Computed values

Calculations on PrCoAl4 (Pmma, No. 51) with DFT (PBE) yield a mean atomic volume of 17.9 A^3/atom.
With RPBE, we obtain for spinel CdCr2S4 (Fd-3m) (+2.25% biaxial strain in the (001) plane) a net spin moment of 0.86 μB per atom. Experiment gives CdCr2S4 (spinel, Fd-3m) a saturation moment per atom of 0.793 μB (single crystal, 4.2 K, vapor transport grown).
With Stillinger-Weber (force field), we obtain for Zn7S4Se3 (R3m) (R3m order with 29% unlike pairs) an energy difference ΔE with respect to the R3m arrangement having 14% dissimilar-atom pairs of 1.190 meV/atom.
Calculations on RuNiAl2 (P4/mmm, No. 123) (applied [100]–[001] shear of +1.5%) with DFT (PBE) yield a frequency of the lowest Γ-point optical mode (negative values denote imaginary frequencies) of 157.9 cm^-1.
With DFT (PBEsol), we obtain for In3GaP3As (R3m, No. 160) (ε_biax = +1% in the (0001) plane) (remark: doubtful: the gap is so narrow that the bands may be crossed or inverted) a calculated band gap of 0.09 eV.
Calculations on ZrMnAs (Pnma, No. 62) with DFT (PBE) yield a ΔH_f of -0.78 eV atom⁻¹.
Calculations on GeSi2N4 (Imma, No. 74) (+1.6% biaxial strain in (001), no Poisson relaxation) with DFT (PBEsol) yield an electron effective mass of 0.32 m0.
With DFT (PBEsol), we obtain for LaP5 (P21/m) (-1.5% biaxial strain in the (001) plane) (remark: doubtful: this method may have relaxed the cell to another structure than the given one) a longest center-to-vertex distance in the La coordination polyhedron of 3.202 Å and an out-of-plane strain normal to (001) of 0.689 %.
With DFT (LDA), we obtain for LiAgO (F-43m, No. 216) a frequency of the lowest Γ-point optical mode (negative values denote imaginary frequencies) of -25.31 cm^-1.
Calculations on ZrSiGe2 (P3m1) with DFT (PBEsol) yield a calculated band gap of 0.00 eV.
With MACE-MPA-0 (machine-learned potential), we obtain for TaW2Mo2 (I4/mmm) a mean atomic volume of 16.3 A^3/atom.
With DFT (PBE), we obtain for Co2Ag (I4/mcm, No. 140) (using the Co2Cu cell parameters) a N(E) within ~0.2 eV of E_F of 0.944 states/eV per atom, a spin polarization near the Fermi level of -69.61 % and a largest local spin magnetic moment μ_spin of 1.565 μ_B.
Calculations on WPt2 (Immm) with DFT (PBE) yield a ΔH_f of -0.34 eV atom⁻¹.
With DFT (PBE), we obtain for tetragonal perovskite BaTiO3 (-3% uniaxial deformation along [001]) an energy difference ΔE with respect to the unstrained lattice of 2.651 meV/atom and a σ_uniaxial (tensile > 0) of -2.071 GPa.
Calculations on Ca3Hf3Si2C2 (P-4m2, No. 115) with DFT (PBEsol) yield a mean atomic volume of 18.9 A^3/atom.
With SevenNet-0 (machine-learned potential), we obtain for Ti3Pb (P63/mmc) (+3.6% biaxial strain in the (0001) plane) a mean atomic volume of 19.4 A^3/atom.
With DFT (LDA), we obtain for HfSn2GeO8 (Cmm2) (+3% uniaxial strain along [100]) an electron effective mass of 0.28 m0.
With DFT (LDA), we obtain for La2GaScO6 (P4/mmm) (at 20 GPa) a lattice parameter a of 3.821 Å, a unit cell dimension c of 7.542 Å, a crystal density of 7.366 g cm⁻³, a mean nearest-neighbour distance of 2.034 Å, a shortest O–neighbor distance in the first coordination shell of 1.823 Å and a longest center-to-vertex distance in the O coordination polyhedron of 1.949 Å.
With DFT (r2SCAN), we obtain for Li3TaO4 (Pmn21) a lattice parameter a of 6.510 Å, a b lattice parameter of 5.606 Å, a unit cell dimension c of 4.894 Å, a crystal density of 4.941 g cm⁻³, a mean nearest-neighbour distance of 1.892 Å and a shortest Li–neighbor distance in the first coordination shell of 1.949 Å.
With DFT (PBEsol), we obtain for YPtBi (F-43m) (-1.5% biaxial strain in the (111) plane) a frequency of the lowest Γ-point optical mode (negative values denote imaginary frequencies) of 115.5 cm^-1.
Calculations on PbZrO3 (Pnma, No. 62) with DFT (PBE) yield a crystal density of 7.981 g cm⁻³, a mean nearest-neighbour distance of 2.211 Å, a lattice parameter a of 5.899 Å, a b lattice parameter of 8.319 Å, a unit cell dimension c of 5.875 Å and a minimum Pb–neighbor distance d_min of 2.571 Å. As measured, PbZrO3 (Pbam) has a density of 8.3 g/cm³.
Calculations on VGa3 (Pm-3n, No. 223) (at 20 GPa) with DFT (PBEsol) (remark: not the ground state) yield a crystal density of 8.051 g cm⁻³.
Calculations on a freestanding sheet of HfZrN2Br2 with DFT (PBEsol) yield a harmonic average of the effective mass of holes over crystal directions of 1.417 m0.
With SevenNet-l3i5 (machine-learned potential), we obtain for KMoS2 (P-1, No. 2) (-2% uniaxial deformation along [100]) (remark: doubtful) an energy difference ΔE with respect to the unstrained lattice of 2.020 meV/atom and a σ_uniaxial (tensile > 0) of -1.550 GPa.